yttrium molybdate in #32
functional: DFT-HSE06
ion-clamped dielectric constant: 3.12
index of refraction: 1.77
double refraction: 0.045
sub-gap reflectivity R: 0.077
αel: 28.0 Å³ per formula unit
observed: Y2Mo3O12 (phase not stated): refractive index = 2.031 (at 589 nm)

Li2BeSiTe4 in #82
functional: r2SCAN+rVV10
vibrational free energy F_vib at T = 50 K: 40 meV/atom
vibrational free energy F_vib at T = 100 K: 35 meV/atom
vibrational free energy F_vib at T = 200 K: 15 meV/atom
vibrational free energy F_vib at T = 298 K: -14 meV/atom
vibrational free energy F_vib at T = 600 K: -144 meV/atom
vibrational free energy F_vib at T = 1000 K: -374 meV/atom

BaAu2SiSe4 in I222
functional: r2SCAN and r2SCAN+rVV10
remark: signs depend on the cell's orientation
electronic contribution to the Pockels coefficient r41: -1.24 pm/V
electronic contribution to the Pockels coefficient r52: -1.08 pm/V
electronic contribution to the Pockels coefficient r63: -0.99 pm/V

BaSn4(PO4)6 in #148
functional: DFT-r2SCAN
ion-clamped dielectric constant: 2.77
ε_ionic: 4.32
index of refraction: 1.67
double refraction: 0.024
sub-gap reflectivity R: 0.062
αel: 42.1 Å³ per formula unit